Calculated properties

| formula | space group | case | functional | remark | result |
|---|---|---|---|---|---|
| BaMg5Bi4 | P-3m1 | point defect Cr_Mg, Wyckoff 2d, x = 1/3, y = 2/3, z = 0.2, chemical potentials most favourable to this defect | r²SCAN+rVV10 with HSE06 band edges | - | defect formation energy with EF halfway between the VBM and CBM 1.18 eV |
| α-ZnP2 | P43212 | (101) surface, ending in ZnP over P, from the bulk band edges | HSE | - | valence band maximum below the vacuum level 5.7 eV |
| lisiguangite (BiCuPtS3) | - | point defect N_S, site 4a: 0.24 0.13 0.91 | HSE | - | acceptor ionization energy (0/-) 0.01 eV; (0/-) thermodynamic transition level below the conduction band edge 1.26 eV |
| smirnite (Bi2O2(TeO3)) | - | point defect Sb_Te | DD-RSH-CAM | - | (+/-) thermodynamic transition level above the valence band edge 1.73 eV; (+/-) thermodynamic transition level below the conduction band edge 2.05 eV |
| Pt0.85Mo0.15Se2 | P-3m1 | statistically disordered mixed crystal | r²SCAN+rVV10 | - | average magnitude of the local Mo spin moment (atomic spheres) 0.93 μ_B |
| Ca3Al2Si3O12 | Ia-3d | Al vacancy | r²SCAN with HSE06 band edges | further charges may be stable | luminescence band width at 300 K for capture of an electron by the defect with charge -2 0.77 eV |
| magnesium wolframate (001) surface | P2/c | top layer O, then O | r²SCAN | - | surface energy σ 0.6 J/m2 |
| Ba2MgAs2 | Cmc21 | self-localized electron | r²SCAN+rVV10 | no self-trapped carrier was found | self-trapping energy EST 0.00 eV |
| Mg2GaVN4 (100) surface | Pmn21 | top layer half a layer of Mg2N2, then GaVN2, Mg2N2 and GaVN2 | r²SCAN | - | filled surface-state level above Ev 0.11 eV; depth of empty surface states below the conduction band minimum 0.14 eV; mean in-plane tensile surface stress 2.9 N/m |
| Bi2O2(SO4) | C2/c | point defect F_O, site (0.25, 0.47, 0.62), multiplicity 8, Wyckoff letter f | r²SCAN with HSE06 band edges | - | (+/0) thermodynamic transition level above the valence band edge 3.33 eV; donor ionization energy (+/0) 0.70 eV |
| Ruddlesden-Popper distrontium titanate | - | point defect V_Sr, at the allowed chemical potentials that minimize its formation energy | r²SCAN with HSE06 band edges | - | defect formation energy with EF halfway between the VBM and CBM 2.03 eV |
| LaCrO3 | R-3c | (10-11) surface, ending in half a plane of LaO over O | r²SCAN+U | - | surface energy σ 1.9 J/m2 |
| strontium molybdate(VI) | P21/c | point defect La_Sr, at the allowed chemical potentials that minimize its formation energy | r²SCAN with HSE06 band edges | further charges may be stable | defect formation energy with EF halfway between the VBM and CBM -0.97 eV |
| K3Au3Sb2 | R-3m | point defect K_i | r²SCAN+rVV10 with HSE06 band edges | - | (+/0) thermodynamic transition level above the valence band edge 1.38 eV; donor ionization energy (+/0) 0.01 eV |
| BaHfF6 | Cmme | interstitial Ba | r²SCAN with HSE06 band edges | further charges may be stable | no. of unpaired e⁻ (charge +2) 0.00; no. of unpaired e⁻ (charge +1) 1; no. of unpaired e⁻ (charge 0) 0.00 |
| Cu2HgSiS4 | Pmn21 | point defect Al_Si | r²SCAN with HSE06 band edges | - | acceptor ionization energy (0/-) 0.07 eV; (0/-) thermodynamic transition level below the conduction band edge 1.57 eV |
| gallium(III) antimonide | - | W diffusing interstitially, neutral charge state | HSE | At the highest saddle the closed shell isn't the lowest electronic state; If the spin changes on the way, to 2 unpaired electrons, the barrier in r2SCAN in the smaller cell could be as low as 1.24 eV; In r2SCAN, in the smaller cell, this record's own spin lies at only 1.50 eV at the highest saddle of the path with 2 unpaired electrons; If the spin changes on the way, to 4 unpaired electrons, the barrier in HSE06 could be as low as 1.10 eV | three-dimensional migration energy 1.88 eV |
| CsRb2CdH5 | I4/mcm | interstitial Cs, in equilibrium with the phases into which the crystal would decompose | r²SCAN with HSE06 band edges | - | formation energy in the +1 charge state with the Fermi level at the valence band maximum -0.09 eV; formation energy in the 0 charge state with the Fermi level at the valence band maximum 3.17 eV; formation energy in the -1 charge state with the Fermi level at the valence band maximum 7.27 eV |
| yttrium oxide fluoride | Pnma | point defect V_O, at the allowed chemical potentials that minimize its formation energy | r²SCAN with HSE06 band edges | - | defect formation energy with EF halfway between the VBM and CBM -0.64 eV |
| 2H-MoS2 | P63/mmc | Si on Mo's site | HSE | - | acceptor ionization energy (0/-) 0.33 eV; (0/-) thermodynamic transition level below the conduction band edge 1.12 eV; (-/2-) thermodynamic transition level above the valence band edge 0.84 eV; (-/2-) thermodynamic transition level below the conduction band edge 0.61 eV |
| DyCu4Ag (100) surface | F-43m | top layer half a layer of Cu, then Dy | r²SCAN | - | E_vac − EF 3.7 eV |
| Cu2CdSiSeS3 | Cm | N on Se's site | r²SCAN with HSE06 band edges | further charges may be stable | acceptor ionization energy (0/-) 0.56 eV; (0/-) thermodynamic transition level below the conduction band edge 1.53 eV |
| YZnAsO | P4/nmm | hole trapped by its own lattice distortion | r²SCAN | no self-trapped carrier was found | self-trapping energy EST 0.00 eV |
| gupeiite (triiron silicide) | - | point defect V_Si^{0}, in the silicon-rich limit | r²SCAN | ends as Fe on Si's site beside a vacancy of Fe | formation energy E_f 2.1 eV |
| CsBi2Br7 | P-1 | (010) surface, ending in Br over Br and Cs, from the bulk band edges | r²SCAN+rVV10 | - | valence band maximum below the vacuum level 6.9 eV |
| Sr4Nb2O9 | P63/m | point defect Mn_Nb | r²SCAN with HSE06 band edges | - | luminescence band width at 300 K for capture of an electron by the defect with charge 0 0.66 eV |
| BaDy2NiO5 (010) surface | Immm | top layer 2 O, then BaDy2NiO, from the bulk band edges | r²SCAN+U | 4f levels left out | EA 2.9 eV |
| HgCd3Te4 (100) surface | P-43m | top layer Hg (out of HgCd), then 2 Te, from the bulk band edges | r²SCAN+rVV10 | - | EA 4.5 eV |
| antiperovskite Mn3SnN | Pm-3m | dilute solid solution of copper | r²SCAN | it replaces Sn; with a chemical potential of -0.14 eV for the replaced atom | ΔH_sol (elemental solute reference) 0.45 eV |
| Mg2Sn2As3P | C2 | (001) surface, ending in half a plane of As over Mg, from the bulk band edges | r²SCAN+rVV10 | - | valence band maximum below the vacuum level 4.8 eV |
| Ag3BiTe3 (10-11) surface | R-3 | top layer Te, then Ag, from the bulk band edges | r²SCAN+rVV10 | - | valence band maximum below the vacuum level 5.2 eV |
| Li4Ta3NbO12 | R3 | point defect V_Ta, Wyckoff position 3a at (0, 0, 0.39), chemical potentials most favourable to the defect | r²SCAN with HSE06 band edges | - | defect formation energy with EF halfway between the VBM and CBM 5.28 eV |